{"compound": "CsRbAgTeBr", "space_group": "Cmc21", "method": "r²SCAN+rVV10", "net magnetic moment [μB/atom]": 0.00}
{"compound": "W2NiOsB2", "space_group": "Pmn21", "system": "(001) surface, no spin", "method": "r²SCAN", "surface energy [J/m2]": 3.25}
{"compound": "Mn2Fe9Hg3", "space_group": "P4/mmm", "method": "r²SCAN", "formation energy [eV/atom]": 0.07}
{"compound": "KGdO2", "space_group": "R-3m", "system": "(0001) surface", "method": "r²SCAN", "surface energy [J/m2]": 0.74}
{"compound": "Pd2Sc23Ga7O48", "space_group": "P1", "method": "HSE06", "formation energy [eV/atom]": -3.10}
{"compound": "Ti2NF2 MXene", "method": "r²SCAN", "shear modulus [GPa]": 42, "Young's modulus [GPa]": 103}
{"compound": "CoNb11As4Te12", "space_group": "Pm", "method": "r²SCAN", "formation energy [eV/atom]": -0.57}
{"compound": "MgZr2N3", "space_group": "I4/mmm", "method": "r²SCAN", "density [g/cm³]": 5.94, "energy above competing phases [meV/atom]": 23, "cohesive energy [eV/atom]": 6.30, "states at Fermi level [per eV per atom]": 0.17}
{"compound": "AgNbO3 (silver niobate)", "space_group": "C2/m", "method": "r²SCAN", "shear modulus [GPa]": 22, "Young's modulus [GPa]": 59}
{"compound": "Ca3In2P4", "space_group": "Pnnm", "system": "interstitial Na", "method": "a hydrogen-like model (on r²SCAN's band mass)", "remark": "a hydrogen-like estimate", "defect's donor level, below the conduction-band bottom [eV]": 0.01, "defect's deepest level, from the nearer band edge [eV]": 0.01}
{"compound": "Ba4La4Cu4Ti4O23", "space_group": "P4/mmm", "method": "r²SCAN+U", "largest atomic moment [μB]": 0.54, "magnetisation [T]": 0.00, "size of the spin polarisation at Fermi level [%]": 0.00, "lead of parallel spins over the best other order [meV per magnetic atom]": -36.9}
{"compound": "double perovskite barium zinc tungstate", "method": "r²SCAN", "net magnetic moment [μB/atom]": 0.00}
{"compound": "Cr2Pt2N", "space_group": "P63/mmc", "method": "PBEsol", "density [g/cm³]": 14.78, "energy above competing phases [meV/atom]": 33, "states at Fermi level [per eV per atom]": 1.10}
{"compound": "Cs2TaVN4", "space_group": "F-43m", "method": "r²SCAN", "net magnetic moment [μB/atom]": 0.00}
{"compound": "MgAl2TeSeS2", "space_group": "R3m", "method": "r²SCAN+rVV10", "shear modulus [GPa]": 20, "Young's modulus [GPa]": 51}
{"compound": "YO (yttrium monoxide)", "space_group": "R-3m", "method": "r²SCAN", "shear modulus [GPa]": 52, "Young's modulus [GPa]": 136}
{"compound": "monoclinic GeAs", "space_group": "C2/m", "method": "rev-vdW-DF2", "volume [Å³/atom]": 23.7}
{"compound": "Sr7Sc16TeSe32", "space_group": "P-1", "method": "HSEsol", "net magnetic moment [μB/atom]": 0.00}
{"compound": "SrLaZnTaO6(101)", "space_group": "P21", "method": "r²SCAN", "surface energy [J/m2]": 1.19}
{"compound": "La3Mg4Cd4Hf2Ta3O24", "space_group": "P1", "system": "(11-1) surface", "method": "r²SCAN", "surface energy [J/m2]": 1.40}
{"compound": "KHf8B18", "space_group": "P6/mmm", "method": "r²SCAN", "net magnetic moment [μB/atom]": 0.00}
{"compound": "Cs4In3AlSi2P8", "space_group": "P21212", "method": "r²SCAN+rVV10", "formation energy [eV/atom]": -0.55}
{"compound": "Li2Mg2Hf3N6", "space_group": "P3m1", "method": "r²SCAN", "density [g/cm³]": 7.56, "energy above competing phases [meV/atom]": 103, "cohesive energy [eV/atom]": 5.66}
{"compound": "Ta2RuOs", "space_group": "Fm-3m", "method": "r²SCAN+rVV10", "formation energy [eV/atom]": -0.32}